Calculated properties

crystal, case, method, remark, result
RuCl4 on the Al/Ru-terminated (110) surface of RuAl, -, detailed balance with unit sticking on RPBE//rev-vdW-DF2, the same calculation in rev-vdW-DF2 missed its lab check on binding energies, log10 of the desorption rate constant in s⁻¹ (200 °C) -23.7; log10 of the desorption rate constant in s⁻¹ (300 °C) -16.4; log10 of the desorption rate constant in s⁻¹ (400 °C) -11.3
AlFI2 at Al-terminated ZrAl3(110) (D0₂₃ phase), -, detailed balance with unit sticking on rev-vdW-DF2, this method missed its lab check on binding energies, log10 of the desorption rate constant in s⁻¹ (200 °C) -9.6; log10 of the desorption rate constant in s⁻¹ (300 °C) -4.9; log10 of the desorption rate constant in s⁻¹ (400 °C) -1.6
Mo(C6H6)2 adsorbed on Mo(110), -, detailed balance with unit sticking on optB88-vdW//rev-vdW-DF2, the same calculation in rev-vdW-DF2 missed its lab check on binding energies, log10 of the desorption rate constant in s⁻¹ (300 °C) -0.4
Al(C2H5)2Cp adsorbed on Al/Cu-terminated η2-CuAl(001) (axes b < c < a), -, detailed balance with unit sticking on optB88-vdW//rev-vdW-DF2, "the same calculation in rev-vdW-DF2 missed its lab check on binding energies; an adsorbate's ring lies on the surface, and has nearly left its metal", log10 of the desorption rate constant in s⁻¹ (200 °C) 1.6; log10 of the desorption rate constant in s⁻¹ (300 °C) 4.9; log10 of the desorption rate constant in s⁻¹ (400 °C) 7.1
CH3CCH on Al/Cu-terminated θ-CuAl2(101), -, detailed balance with unit sticking on RPBE//rev-vdW-DF2, the same calculation in rev-vdW-DF2 missed its lab check on binding energies, log10 of the desorption rate constant in s⁻¹ (200 °C) 5.0; log10 of the desorption rate constant in s⁻¹ (300 °C) 7.2; log10 of the desorption rate constant in s⁻¹ (400 °C) 8.6
CH3CHNCH3 adsorbed on Al-terminated NiAl(100), -, detailed balance with unit sticking on optB88-vdW//rev-vdW-DF2, the same calculation in rev-vdW-DF2 missed its lab check on binding energies, log10 of the desorption rate constant in s⁻¹ (200 °C) -8.3; log10 of the desorption rate constant in s⁻¹ (300 °C) -3.7; log10 of the desorption rate constant in s⁻¹ (400 °C) -0.5
OCHCHCO on Rh(100), -, detailed balance with unit sticking on rev-vdW-DF2, this method missed its lab check on binding energies, log10 of the desorption rate constant in s⁻¹ (200 °C) -11.5; log10 of the desorption rate constant in s⁻¹ (300 °C) -6.1; log10 of the desorption rate constant in s⁻¹ (400 °C) -2.3
CH3F surface species on a Ni2Al3(10-11) slab with aluminum termination, -, detailed balance with unit sticking on rev-vdW-DF2, this method missed its lab check on binding energies, log10 of the desorption rate constant in s⁻¹ (200 °C) 11.4; log10 of the desorption rate constant in s⁻¹ (300 °C) 11.8; log10 of the desorption rate constant in s⁻¹ (400 °C) 12.1
"CH3OH–TiSi2(131) adsorption system (Strukturbericht C54 substrate, Si/Ti termination, Miller indices in the a < b < c setting)", -, detailed balance with unit sticking on rev-vdW-DF2, this method missed its lab check on binding energies, log10 of the desorption rate constant in s⁻¹ (200 °C) 2.7; log10 of the desorption rate constant in s⁻¹ (300 °C) 5.0; log10 of the desorption rate constant in s⁻¹ (400 °C) 6.5
ScCp3 adsorbed on Sc/Si-terminated ScSi(010) (axes c < a < b), -, detailed balance with unit sticking on r2SCAN+rVV10//rev-vdW-DF2, "the same calculation in rev-vdW-DF2 missed its lab check on binding energies; an adsorbate's ring lies on the surface, and has nearly left its metal", log10 of the desorption rate constant in s⁻¹ (200 °C) -2.9; log10 of the desorption rate constant in s⁻¹ (300 °C) 0.7; log10 of the desorption rate constant in s⁻¹ (400 °C) 3.3
"SiH3OCH3/HfSi(210) (Si termination, lattice parameters b < c < a)", -, detailed balance with unit sticking on rev-vdW-DF2, this method missed its lab check on binding energies, log10 of the desorption rate constant in s⁻¹ (200 °C) 0.3; log10 of the desorption rate constant in s⁻¹ (300 °C) 3.3; log10 of the desorption rate constant in s⁻¹ (400 °C) 5.4
Al-terminated Al3Ti(110) with adsorbed Al(N(CH3)2)2(CH3), -, detailed balance with unit sticking on rev-vdW-DF2, this method missed its lab check on binding energies, log10 of the desorption rate constant in s⁻¹ (300 °C) -2.0; log10 of the desorption rate constant in s⁻¹ (400 °C) 1.2
Ru(dmpd)2 adsorbed on Ru(10-11), "dmpd: 2,4-dimethylpentadienyl", detailed balance with unit sticking on rev-vdW-DF2, this method missed its lab check on binding energies, log10 of the desorption rate constant in s⁻¹ (200 °C) -2.0; log10 of the desorption rate constant in s⁻¹ (300 °C) 1.4; log10 of the desorption rate constant in s⁻¹ (400 °C) 3.8
Ti(C6H6)2 on the Si/Ti-terminated (0001) surface of Ti5Si3, -, detailed balance with unit sticking on r2SCAN+rVV10//rev-vdW-DF2, "the same calculation in rev-vdW-DF2 missed its lab check on binding energies; run without spin, with rev-vdW-DF2's change with spin added", log10 of the desorption rate constant in s⁻¹ (200 °C) -9.8; log10 of the desorption rate constant in s⁻¹ (300 °C) -4.8; log10 of the desorption rate constant in s⁻¹ (400 °C) -1.3
"SiCl3F* on NiSi(010) (Ni/Si termination, cell with b < a < c)", -, detailed balance with unit sticking on rev-vdW-DF2, this method missed its lab check on binding energies, log10 of the desorption rate constant in s⁻¹ (200 °C) 12.7; log10 of the desorption rate constant in s⁻¹ (300 °C) 13.2; log10 of the desorption rate constant in s⁻¹ (400 °C) 13.5
SiBr3N(CH3)2 adsorbed on tetragonal MoSi2(110) with mixed Mo/Si termination, -, detailed balance with unit sticking on rev-vdW-DF2, this method missed its lab check on binding energies; an adsorbate has partly split, log10 of the desorption rate constant in s⁻¹ (200 °C) -6.1; log10 of the desorption rate constant in s⁻¹ (300 °C) -2.0; log10 of the desorption rate constant in s⁻¹ (400 °C) 0.8
"SiF3N(CH3)2/PtSi(011), Si-terminated, axes b < a < c", -, detailed balance with unit sticking on r2SCAN+rVV10//rev-vdW-DF2, the same calculation in rev-vdW-DF2 missed its lab check on binding energies, log10 of the desorption rate constant in s⁻¹ (300 °C) 9.0
Zn(C2H5)2 on W(110), -, detailed balance with unit sticking on RPBE//rev-vdW-DF2, "the same calculation in rev-vdW-DF2 missed its lab check on binding energies; some starts fell apart, so it may be short-lived", log10 of the desorption rate constant in s⁻¹ (200 °C) 11.5; log10 of the desorption rate constant in s⁻¹ (300 °C) 12.4; log10 of the desorption rate constant in s⁻¹ (400 °C) 13.1